Calculations on a lithium-for-beryllium substitution (LiBe) in Be2 F8 Na1 Rb3 [P-3m1] (Li doping level: 12.5%) with DFT-r2SCAN yield a net spin magnetisation per cell of 1 μB and a maximum atom-resolved spin moment of 0.571 μB.
With HLE17, we obtain for a palladium-for-rhodium substitution (PdRh) in Ag1 F4 Rh1 [Cmmm] (Pd doping level: 25%) a net spin magnetisation per cell of 1.002 μB and a maximum atom-resolved spin moment of 1.060 μB.
Calculations on a neutral Cr vacancy in a sheet of Cr2PdTe6 (36-atom cell) with DFT-PBEsol (remark: doubtful: the moment doesn't fit the electron count, so bands are partly filled on this k-mesh) yield a net spin magnetisation per cell of 16.65 μB and a maximum atom-resolved spin moment of 2.693 μB.
Calculations on a cadmium-for-lithium substitution (CdLi) in antifluorite Li2S [Fm-3m] (1/32 substitution) with DFT-r2SCAN yield a net spin magnetisation per cell of 1 μB and a maximum atom-resolved spin moment of 0.232 μB.
With DFT-r2SCAN, we obtain for a neutral O vacancy (site 2 of 2) in VIn2AlO6 [R3] (40-atom cell) a net spin magnetisation per cell of 8 μB and a maximum atom-resolved spin moment of 1.645 μB.
With DD-r2SCANH, we obtain for a neutral aluminum vacancy (VAl) (site 1 of 4) in Al4 As8 Ga1 In3 [Pm] (32-atom supercell) (remark: doubtful) a net spin magnetisation per cell of 0.500 μB and a maximum atom-resolved spin moment of 0.405 μB.
Calculations on Cu substituting for Ta in M-type GdTaO4 [C2/c] (1 in 4) with DFT-PBEsol yield a net spin magnetisation per cell of 26.04 μB and a maximum atom-resolved spin moment of 6.849 μB.
With DFT-PBEsol, we obtain for a tellurium-for-iodine substitution (TeI) in I4 S1 Tl6 [P4/mnc] (1/16 substitution) (remark: doubtful) a net spin magnetisation per cell of 0.498 μB and a maximum atom-resolved spin moment of 0.181 μB.
Calculations on a neutral oxygen interstitial (O_{i}) in Fe1 H1 O2 [P1] (32-atom supercell) with r2SCAN+rVV10 yield a net spin magnetisation per cell of 0.000 μB and a maximum atom-resolved spin moment of 3.933 μB.
With DFT (LDA), we obtain for S substituting for F in LiF2H [R-3m] (1 in 16) a net spin magnetisation per cell of 1 μB and a maximum atom-resolved spin moment of 0.769 μB.
Calculations on a vanadium-for-palladium substitution in kotulskite (PdTe) (1/16 substitution) with HISS yield a net spin magnetisation per cell of 3.166 μB and a maximum atom-resolved spin moment of 2.716 μB.
With DFT-r2SCAN, we obtain for a tin-for-manganese substitution (SnMn) in Br5 Li2 Mn1 [Cm] (1/4 substitution) (remark: doubtful: the moment doesn't fit the electron count, so bands are partly filled on this k-mesh) a net spin magnetisation per cell of 4.332 μB and a maximum atom-resolved spin moment of 4.138 μB.
Calculations on Sr7TaO8 [I4/mmm] (far pair) with WC (remark: doubtful) yield a net spin magnetisation per cell of 0.228 μB and a maximum atom-resolved spin moment of 0.129 μB.
Calculations on a cadmium-for-thallium substitution (CdTl) in Ba1 S2 Tl2 [R-3m] (1/14 substitution) with r2SCAN+rVV10 yield a net spin magnetisation per cell of 1 μB and a maximum atom-resolved spin moment of 0.161 μB.
Calculations on a rhodium-for-gallium substitution (RhGa) (site 1 of 2) in 2H epsilon-GaSe (1/16 substitution) with DFT-PBEsol (remark: doubtful) yield a net spin magnetisation per cell of 0.221 μB and a maximum atom-resolved spin moment of 0.130 μB.
With SOGGA, we obtain for Al11 N12 Na1 [R3] (distant dopant pair) (remark: doubtful: the cell, or its vacuum, may be too small for this result) a net spin magnetisation per cell of 0.324 μB.
Calculations on a gallium-for-sulfur substitution (GaS) (site 3 of 8) in As1 S2 [P21] (1/16 substitution) with DFT-r2SCAN yield a net spin magnetisation per cell of 1 μB and a maximum atom-resolved spin moment of 0.096 μB.
Calculations on Sb substituting for Pb in PbCd3SSe3 [Pmm2] (1 in 4) with DFT-r2SCAN yield a net spin magnetisation per cell of 1 μB and a maximum atom-resolved spin moment of 0.316 μB.
With r2SCAN+D3(BJ)-ATM, we obtain for an aluminum-for-germanium substitution (AlGe) in Ge1 O6 Sr2 Zr1 [Fm-3m] (1/4 substitution) (remark: doubtful) a net spin magnetisation per cell of 0.333 μB and a maximum atom-resolved spin moment of 0.031 μB.
With DFT-PBEsol, we obtain for a magnesium-for-silicon substitution (MgSi) in ilmenite-type ZnSiO3 (1/14 substitution) a net spin magnetisation per cell of 2 μB and a maximum atom-resolved spin moment of 0.117 μB.
With DFT-r2SCAN, we obtain for a neutral nitrogen vacancy (VN) (site 2 of 5) in B3 Ga2 N5 [Cm] (30-atom supercell) a net spin magnetisation per cell of 0.999 μB and a maximum atom-resolved spin moment of 0.173 μB.
With AK13, we obtain for a tungsten-for-hafnium substitution (WHf) in t-HfO2 (1/16 substitution) a net spin magnetisation per cell of 1.999 μB and a maximum atom-resolved spin moment of 1.763 μB.
Calculations on a cobalt-for-iron substitution (CoFe) in Al1 Bi2 Fe1 O6 [R-3] (1/4 substitution) with DFT-PBEsol (remark: not the ground state) yield a net spin magnetisation per cell of 18.99 μB and a maximum atom-resolved spin moment of 3.895 μB.
With DFT-PBEsol, we obtain for a zinc-for-thallium substitution (ZnTl) (9-fold site) in Gd1 Te6 Tl9 [I4/m] (1/18 substitution) (remark: doubtful) a net spin magnetisation per cell of 14 μB and a maximum atom-resolved spin moment of 6.923 μB.